Calculated properties

tetragonal sodium tetrathioarsenate [I-42m, #121] by r2SCAN (remark: doubtful) → electron effective mass 0.64 m₀
triclinic Li₂GeTe₃ [P1, #1] by HSE12 → electron effective mass 0.50 m₀
tetragonal Cu₄ZrS₄ [I-42m, #121] by PBEsol (remark: doubtful) → electron effective mass 0.53 m₀
SnPt4S10 [C2/m] by r²SCAN+D3(BJ) → electron effective mass 0.46 m₀
Sr2NiWO6 [I4/m], -1% uniaxial strain along [001] by r2SCAN (remark: doubtful) → electron effective mass 0.92 m₀
triclinic CH₈N₄O₄Te [P-1, #2] by HSEsol → electron effective mass 0.94 m₀
CdZn2HgS4 [I-4], on the lattice of CdZn2HgSe4 by PBEsol → electron effective mass 0.08 m₀
Cs2LiInCl6 [Fm-3m] by TPSS → electron effective mass 0.51 m₀
tetragonal carbon diselenide [P4₂/mnm, #136], at 4 GPa by rVV10 → electron effective mass 0.54 m₀
rhombohedral elemental selenium [R-3, #148], at 1.5 GPa by HSE06+D3 → electron effective mass 0.39 m₀
monoclinic CsAlS₂ [C2/c, #15] by SCAN → electron effective mass 0.33 m₀
tetragonal Sr₂NaAuO₄ [P4/mmm, #123] by LDA → electron effective mass 0.67 m₀
monoclinic C₇H₃F₂N [P2₁/m, #11], at 2 GPa by rVV10 → electron effective mass 2.04 m₀
rhombohedral Cs₂InBiI₆ [R3, #146], +2.25% shear strain between [1-100] and [0001] by HSE06 (remark: doubtful: the cells may differ in a second way, such as a distortion that only some of them made, so their differences needn't come from the stated change) → electron effective mass 0.12 m₀
carbon dioxide phase I by HSE06+D3 → electron effective mass 0.71 m₀
Ga5Al3TeSe7 [P3m1], -2.25% biaxial strain in the (0001) plane, other dimensions held by SCAN (remark: doubtful) → electron effective mass 0.57 m₀